crystal & symmetry & functional & result \\
\hline
monoclinic Ti2S3 & Cc & r2SCAN & intraband plasma frequency 2.24 eV; vF,rms 2.65 ×10⁵ m/s; product of electrical resistivity ρ and carrier mean free path λ 28.0 ×10⁻¹⁶ Ω m²; minimum plasma energy ħω_p 0.79 eV; max. plasma freq. 2.74 eV; resistivity × MFP along the best axis 19.3 ×10⁻¹⁶ Ω m² \\
cubic Y2C & Fd-3m & r2SCAN & density of states at the Fermi energy 0.61 per eV per atom \\
InGeTe3 & R-3 & r²SCAN+rVV10 & mean In Bader volume 20.2 Å³; mean Ge Bader volume 19.8 Å³; mean Te Bader volume 39.7 Å³ \\
tetragonal Ta4Mo5 & I4/mmm & r2SCAN & formation enthalpy -0.12 eV atom⁻¹ \\